Calculated properties

Q: What does r2SCAN+rVV10 give for the (0 0 1) surface plane of Bi2KNb2W13 (P4/nmm, no. 129)?
A: The work function is 2.8 eV.

Q: What does HSE06 give for I3NaSn (Pnma, no. 62)?
A: The theoretical bandgap is 1.8 eV.

Q: What does r2SCAN+rVV10 give for Na3NbSe4 (Fdd2)?
A: The mass per unit volume is 3.75 g/cm³, the formation energy with respect to competing phases is -45 meV atom⁻¹ and the cohesive energy (E_coh) is 3.78 eV/atom.

Q: What does r2SCAN give for the (1 1 1) surface plane of G-phase Ge7Ni16Sc6?
A: The γ_surf is 1.8 J/m².

Task: estimate the r2SCAN result for the (10-12) surface plane of Au2BaSn (P63/mmc, no. 194).
Answer: γ_surf 0.6 J/m²

Q: What does r2SCAN+rVV10 give for HfMg2Se8Sn2 (P43, no. 78)?
A: The net magnetic moment μ is 0.0 μ_B/atom.

Task: estimate the r2SCAN+rVV10 result for MoTe2 (Pmn21, no. 31).
Answer: shear modulus 16 GPa and Young's modulus (Y) 42 GPa

Q: What does r2SCAN give for AgTa5 (Cmmm, no. 65)?
A: The net magnetic moment μ is 0.0 μ_B/atom.

Task: estimate the r2SCAN result for the (0 1 0) surface plane of AgCd2S2Se2Tl (Fmm2, no. 42).
Answer: γ_surf 0.3 J/m²

Q: What does r2SCAN give for AlPt9 (P-1, no. 2)?
A: The enthalpy of formation is -0.3 eV/atom.

Q: What does r2SCAN+rVV10 give for MgSb4Sc4Te (Immm, no. 71)?
A: The enthalpy of formation is -1.0 eV/atom.

Task: estimate the r2SCAN+U result for O5TaU (C2/c, no. 15).
Answer: enthalpy of formation -3.4 eV/atom